Computed values

According to RPBE//r²SCAN+rVV10, fluorinated wurtzite ZnO(0001), with 5.6 bridging F per nm², after adsorbing 3.7 HF per nm² (1.08 nm² cell) (remark: a rebuilt layer, which a real surface needn't reach; the polar slab has an unscreened field) has an E_vac(modified) − E_vac(unmodified), each relative to the potential deep in the slab of -0.93 eV.
At the r²SCAN + defect scattering theory level, a Li substitutional (Li_{Mo}) in molybdenum (Mo) [Im-3m] shows a specific residual resistivity (dilute limit) of 4.12 μΩ cm per at.%.